Simulation summary

## AgNi₂IrO₆ (R3, no. 146)
r2SCAN+U results
remark: elastically unstable
elastic constant C15: -29.5 GPa

## Ag₁₃Au₂ (P1̄, no. 2), 197Au Mössbauer spectroscopy
DFT (r2SCAN) results
quadrupole splitting (QS) at the Au site: -0.23 mm/s
principal EFG component Vzz at the Au site: -2.10 ×10²¹ V/m²
asymmetry parameter of the electric field gradient at Au: 0.45

## BiMgF₆ (R3̄, no. 148)
DFT (r2SCAN) results
computed Eg: 0.44 eV

## PaN(110)/rhombohedral GeTe(112̄0) interface
r2SCAN+rVV10 with HSE06 band edges results
remark: this method failed a lab check: a barrier's change between two metals on one substrate
p-type Schottky barrier: -0.22 eV

## La₂Pt₅Zn₃ (Ibam, no. 72)
DFT (r2SCAN) results
asymmetry parameter of the electric field gradient at La: 0.86
frequency of the uppermost La NQR line: 1.64 MHz

## ScFe₆Sn₆ (P6/mmm, no. 191)
r2SCAN with spin–orbit coupling results
magnetocrystalline anisotropy energy per unit volume: -1.40 MJ/m³
MCA energy: -0.32 meV per magnetic atom

## TlAlGeS₃ (P2₁/m, no. 11), v_{S} center, 2e site (0.64, 0.25, 0.4)
hybrid DFT (HSE06) results
remark: further charges may be stable
(2+/+) CTL above the VBM: 0.30 eV
(2+/+) CTL below the CBM: 0.81 eV
(+/0) CTL above the VBM: 0.44 eV
donor ionization energy (+/0): 0.67 eV

## zirconium(IV) nitride (Pnma, no. 62), Zrᵢ center, assuming phase equilibrium with the bulk decomposition products
r2SCAN with HSE06 band edges results
formation energy E_f of the defect with charge +4 for a Fermi level at the top of the valence band: -0.57 eV